| compound | system | functional | remark | result |
|---|---|---|---|---|
| amorphous SiO2 with 4.1 OH per nm² | band of the bend of OH bonded to Si (mixed with the Si-O stretch of OH bonded to Si; motion of the slab's own bonds; the 2nd highest in wavenumber of 4 such; one mode per cell) at the reacting site before the step O-H* + Hf(NEtMe)4 → O-Hf(NEtMe)3* + HNEtMe, 1.5 nm² cell | DFT (PBEsol) | not checked against measurements; one small patch, and a learned potential made the glass; rough, from few k-points | IR intensity per cell summed over both in-plane directions 41 km/mol |
| H-terminated Si(110) (apart from the reaction site) | band of the Si-H stretch of SiH bonded to three Si (one mode per cell) at the reacting site before the step SiH2Cl2(g) → SiHCl2* + H* (at two bonded surface atoms (bare Ge and bare Ge)), lateral cell size 1.3 nm² | rev-vdW-DF2 | not checked against measurements | IR intensity per cell with the field normal to the surface 11 km/mol |